First-principles data

a single Mo adatom on Ta(110) with Pd in a quarter of its top layer by r²SCAN+rVV10 (remark: the added element's arrangement is assumed) => d$_{min}$(adatom–Ta) at the lowest-energy adsorption site 2.42 Å, height h at the preferred adsorption site, above the top atom of the clean surface 1.37 Å, Bader charge at the most stable site -0.33 e, adatom local spin magnetic moment, magnitude, by Hirshfeld analysis at the energetically most favorable site 0.00 Bohr magnetons